Formula, Symmetry, System, Method, Remark, Result
hafnon (HfSiO₄), -, "silicon-silicon pair (SiHf–SiHf), charge +3, C1 symmetry, local vibrational mode: the 2nd highest of 4 found about its light atoms, in a phonon gap", r2SCAN meta-GGA, further local modes may be missing, mode kinetic energy fraction on O at 1.60 Å from the defect Si atom (lower value of 2 such neighbors) 0.02
wurtzite GaN, -, "sulfur-manganese pair (SN–MnGa), charge +1, Cs symmetry, local vibrational mode: the 3rd highest of 3, in a phonon gap", r2SCAN meta-GGA, -, KE(defect S)/KE(mode) 0.67; kinetic energy distribution (KED) fraction for one manganese atom 2.31 Å from the defect's sulfur 0.11; kinetic energy distribution (KED) fraction for one gallium atom 2.25 Å from the defect's sulfur 0.10; angle of the mode eigenvector to the crystallographic c axis at the defect's sulfur atom 23 degrees
ZB InP, -, "oxygen-beryllium pair (OP–BeIn), charge +2, Cs symmetry, local vibrational mode: the 5th highest of 8 found about its light atoms", r2SCAN meta-GGA, -, kinetic energy distribution (KED) fraction for one phosphorus atom 1.60 Å from the defect's oxygen 0.53; KE(defect Be)/KE(mode) 0.08; mode KE fraction on one P at 2.16 Å from defect Be (higher of 2 values) 0.07; mode KE fraction on one P at 2.16 Å from defect Be (lower of 2 values) 0.07; KE(defect O)/KE(mode) 0.05; fractional contribution of a nearby indium atom to the kinetic energy of the mode (greater of 2 such contributions) 0.03
zinc-blende AlAs, -, "hydrogen-hydrogen pair (Hᵢ–Hᵢ), charge 0, nearly D2d symmetry, local vibrational mode: the 2nd highest of 3, mainly a rattling of the whole H2 molecule, 2-fold degenerate", r2SCAN meta-GGA, -, fraction of the mode's kinetic energy on the other of the two defect H atoms 0.49; proportion of the vibrational mode's kinetic energy carried by one atom of the defect's hydrogen pair 0.49
Ge-I, -, "oxygen-boron pair (Oᵢ–B_Ge), at the measured lattice, charge -1, C1 but nearly Cs symmetry, local vibrational mode: the 4th highest of 5, an asymmetric Ge-B-Ge stretch", r2SCAN meta-GGA, -, KE(defect B)/KE(mode) 0.92; mode KE fraction on one Ge at 2.18 Å from defect B (higher of 2 values) 0.03; mode KE fraction on one Ge at 2.18 Å from defect B (lower of 2 values) 0.03; tilt of the defect B atom's oscillation direction away from ⟨110⟩ 1 degrees
zinc-blende GaAs, "F4̄3m, cubic", "sulfur-arsenic pair (SAs–AsGa), charge +1, C3v symmetry, local vibrational mode: the only one, 2-fold degenerate", r2SCAN meta-GGA, -, "KE(defect S)/KE(mode) 0.77; fraction of the mode's kinetic energy on a Ga atom 2.35 Å from the defect's S atom (largest fraction among 3 such atoms) 0.06; squared amplitude of the normalized mass-weighted eigenvector on a Ga atom 2.35 Å from the defect S, 2nd largest of 3 such values 0.06; mode KE fraction on one Ga at 2.35 Å from defect S (3rd highest of 3 values) 0.05"
wurtzite AlN, "P6₃mc, hexagonal", "silicon-boron pair (SiAl–BAl), charge -1, C1 symmetry, local vibrational mode: the 3rd highest of 4, mostly of atoms other than the defect's Si and B, in a phonon gap", r2SCAN meta-GGA, -, mode kinetic energy fraction on N at 1.79 Å from the defect Si atom (higher value of 2 such neighbors) 0.16; mode kinetic energy fraction on N at 1.79 Å from the defect Si atom (lower value of 2 such neighbors) 0.14; squared amplitude of the normalised mass-weighted eigenvector on one N atom at a distance of 1.78 Å from the defect Si 0.10; KE(defect B)/KE(mode) 0.03
ordered Hf₀.₅Zr₀.₅O₂, "Pc, monoclinic", "magnesium-carbon pair (MgHf–CO), polar orthorhombic phase, Hf and Zr in alternate (001) planes, charge -1, at a 3-fold site of O, C1 symmetry, local vibrational mode: the only one, mainly a stretch of O-C", r2SCAN meta-GGA, -, KE(defect C)/KE(mode) 0.63; squared amplitude of the normalised mass-weighted eigenvector on one O atom at a distance of 1.41 Å from the defect C 0.35
bixbyite In₂O₃, -, "nitrogen-aluminum pair (NO–AlIn), charge 0, C1 symmetry, local vibrational mode: the 2nd highest of 3, in a phonon gap", r2SCAN meta-GGA, -, squared amplitude of the normalised mass-weighted eigenvector on one O atom at a distance of 1.95 Å from the defect Al 0.03; squared amplitude of the normalised mass-weighted eigenvector on one In atom at a distance of 2.43 Å from the defect N 0.02
2H-WS₂, -, "hydrogen-vacancy pair (Hᵢ–V_W), 2H polytype, at the measured lattice, charge 0, Cs symmetry, local vibrational mode: the highest of 3, mainly a stretch of S-H", r2SCAN meta-GGA, -, KE(defect H)/KE(mode) 0.97; squared amplitude of the normalised mass-weighted eigenvector on one S atom at a distance of 1.35 Å from the defect H 0.03; angle of the mode eigenvector to the crystallographic c axis at the defect's hydrogen atom 42 degrees
4H-SiC, -, "boron-boron pair (BSi–BSi), 4H polytype, charge 0, C1 symmetry, local vibrational mode: the highest of 4, mainly a stretch of C-B", r2SCAN meta-GGA, may lie within the host's longitudinal optical band, E_kin(atom)/E_kin(mode) for the defect B closer to its nearest C 0.42; kinetic energy distribution (KED) fraction for one carbon atom 1.60 Å from the defect's boron 0.38; kinetic energy distribution (KED) fraction for one carbon atom 1.72 Å from the defect's boron 0.03; kinetic energy distribution (KED) fraction for one carbon atom 1.71 Å from the defect's boron 0.03; tilt of the oscillation direction away from the c-axis for the defect's boron with the smaller separation from its nearest carbon 60 degrees
rutile SnO2, P42/mnm, "N on O's site next to Zn on Sn's site, charge +2, C1 symmetry, local vibrational mode: the 2nd highest of 2 found about its light atoms, an asymmetric O-N-O stretch", r2SCAN meta-GGA, -, KE(defect N)/KE(mode) 0.49; squared amplitude of the normalised mass-weighted eigenvector on one O atom at a distance of 1.38 Å from the defect N 0.16; squared amplitude of the normalised mass-weighted eigenvector on one O atom at a distance of 1.36 Å from the defect N 0.11; angle of the mode eigenvector to the crystallographic c axis at the defect's nitrogen atom 44 degrees